Q: What does r²SCAN with HSE06 band edges give for V on Cu's site in Cu3PS4 (Pmn21) (site 2a at 0 0.15 0)?
A: The transition level ε(2−/−) measured from the VBM is 2.18 eV and the transition level ε(2−/−) measured down from the CBM is 0.06 eV.